Computed values

r²SCAN predicts that an O atom (bonded to 3 Ga; 2.47 Å from the defect) at an O vacancy with one H 2.1 Å away (charge -1; as H on metal; the missing O was bonded to 3 Ga; the metals nearest to the vacant site are Ga at 1.7 Å, In at 1.7 Å, Ga at 2.7 Å, Ga at 3.3 Å and Ga at 3.4 Å) in amorphous In-Ga oxide (In:Ga = 1:1) (remark: such values missed their lab check; a learned potential made the glass; metals trap two of the electrons, and in HSE06 such forms are almost never as stable as charge +1; includes a lasting rearrangement of the glass) has a ¹⁷O quadrupole coupling constant (C_Q) of 6.32 MHz and an EFG tensor asymmetry of 0.10.

r²SCAN predicts that an O atom (bonded to 1 Ga and 2 Zn; 3.84 Å from the defect) at interstitial H (charge +1; as a hydroxyl; nearest metals Zn at 2.3 Å, Zn at 2.4 Å, Zn at 2.5 Å, Ga at 2.8 Å and Zn at 2.8 Å) in amorphous In-Ga-Zn-O (In:Ga:Zn = 1:3:6) (remark: such values missed their lab check; a learned potential made the glass) has a ¹⁷O quadrupole coupling constant (C_Q) of -4.50 MHz and an EFG tensor asymmetry of 0.88.

HSE06 on r2SCAN geometries predicts that an O atom (neighbours Ga at 1.78 Å (which has 5 O), Ga at 1.78 Å (4 O); 3.88 Å from the defect) at an O vacancy (charge 0; the missing O was bonded to 2 In and 2 Ga; nearest metals Ga at 1.0 Å, Ga at 2.2 Å, In at 2.2 Å, In at 2.8 Å and Ga at 3.2 Å) in amorphous In-Ga mixed oxide with a molar In-to-Ga ratio of 1:5 (remark: such values missed their lab check; a learned potential made the glass) has a ¹⁷O quadrupole coupling constant (C_Q) of -5.65 MHz and an EFG tensor asymmetry of 0.75.

LAK on r2SCAN geometries gives an O atom (bonded to 3 Ga; 3.23 Å from the defect) at interstitial H (charge -1; as H on metal; nearest metals Ga at 1.6 Å, Ga at 1.8 Å, Ga at 3.3 Å, Ga at 3.3 Å and Ga at 3.4 Å) in amorphous Ga2O3 (remark: such values missed their lab check; a learned potential made the glass; usually not the lowest form at this charge) a ¹⁷O quadrupole coupling constant (C_Q) of 3.04 MHz.

r²SCAN gives an O atom (bonded to 2 In and 2 Ga; 3.62 Å from the defect) at an O vacancy holding one H (charge +1; as H on metal; the missing O was bonded to 3 In; nearest metals In at 2.1 Å, In at 2.3 Å, In at 2.5 Å, Zn at 3.4 Å and In at 3.5 Å) in amorphous In-Ga-Zn-O (In:Ga:Zn = 5:1:6) (remark: such values missed their lab check; a learned potential made the glass) a ¹⁷O quadrupole coupling constant (C_Q) of 3.00 MHz and an EFG tensor asymmetry of 0.10.

r²SCAN gives an O atom (bonded to 4 In; 3.84 Å from the defect) at an O vacancy holding two H (charge 0; as two H on metals; the missing O was bonded to 3 In; nearest metals In at 2.0 Å, In at 2.3 Å, In at 2.5 Å, Zn at 2.9 Å and In at 3.4 Å) in amorphous In-Zn mixed oxide with a molar In-to-Zn ratio of 5:1 (remark: such values missed their lab check; a learned potential made the glass) a ¹⁷O quadrupole coupling constant (C_Q) of 2.42 MHz and an EFG tensor asymmetry of 0.55.

HSE06 on r2SCAN geometries gives an O atom (bonded to 4 In at 2.12 to 2.39 Å) in amorphous In-Ga oxide (In:Ga = 3:1) (defect-free, quenched sample 5) (remark: such values missed their lab check; a learned potential made the glass) a ¹⁷O quadrupole coupling constant (C_Q) of 1.27 MHz.

r²SCAN predicts that an O atom (bonded to 1 Ga and 3 Zn; 2.98 Å from the defect) at an O vacancy holding two H (charge 0; as two H on metals; the missing O was bonded to 2 Ga and 1 Zn; nearest metals Zn at 1.7 Å, Ga at 2.3 Å, Ga at 2.3 Å, Zn at 3.4 Å and Ga at 3.4 Å) in amorphous Ga-Zn mixed oxide with a molar Ga-to-Zn ratio of 1:2 (remark: such values missed their lab check; a learned potential made the glass) has a ¹⁷O quadrupole coupling constant (C_Q) of 2.60 MHz and an EFG tensor asymmetry of 0.29.

HSE06 on r2SCAN geometries predicts that an O atom (bonded to 2 In, 1 Ga and 1 Zn; 3.49 Å from the defect) at an O vacancy holding one H (charge +1; as H on metal; the missing O was bonded to 2 In and 1 Ga; nearest metals In at 1.8 Å, In at 2.2 Å, Ga at 2.8 Å, In at 3.2 Å and In at 3.6 Å) in amorphous In-Ga-Zn oxide (In:Ga:Zn = 10:1:1) (remark: such values missed their lab check; a learned potential made the glass) has a ¹⁷O quadrupole coupling constant (C_Q) of 3.94 MHz.

LAK on r2SCAN geometries predicts that an O atom (bonded to 1 In and 2 Ga; 3.50 Å from the defect) at an O vacancy holding one H (charge -1; as H on metal; the missing O was bonded to 2 In and 1 Ga; nearest metals In at 1.6 Å, Ga at 1.8 Å, In at 2.5 Å, Ga at 3.1 Å and Ga at 3.3 Å) in amorphous In-Ga mixed oxide with a molar In-to-Ga ratio of 1:2 (remark: such values missed their lab check; a learned potential made the glass; metals trap two of the electrons, and in HSE06 such forms are almost never as stable as charge +1) has a ¹⁷O quadrupole coupling constant (C_Q) of 4.32 MHz.

HSE06 on r2SCAN geometries predicts that an O atom (neighbours Zn at 2.05 Å (which has 4 O), In at 2.09 Å (5 O), In at 2.22 Å (6 O), In at 2.22 Å (6 O); 3.5 Å from the defect) at an O vacancy holding one H (charge -1; as H on metal; the missing O was bonded to 2 In and 1 Zn; nearest metals In at 1.4 Å, In at 2.0 Å, Zn at 3.1 Å, Zn at 3.2 Å and In at 3.7 Å) in amorphous In-Zn mixed oxide with a molar In-to-Zn ratio of 2:1 (remark: such values missed their lab check; a learned potential made the glass; metals trap two of the electrons, and in HSE06 such forms are almost never as stable as charge +1; includes a lasting rearrangement of the glass) has a ¹⁷O quadrupole coupling constant (C_Q) of -2.44 MHz and an EFG tensor asymmetry of 0.63.

HSE06 on r2SCAN geometries gives an O atom (bonded to 2 In and 1 Ga at 1.85 to 2.19 Å) in amorphous In-Ga-Zn oxide (In:Ga:Zn = 3:2:1) (defect-free, quenched sample 5) (remark: such values missed their lab check; a learned potential made the glass) a ¹⁷O quadrupole coupling constant (C_Q) of 2.87 MHz.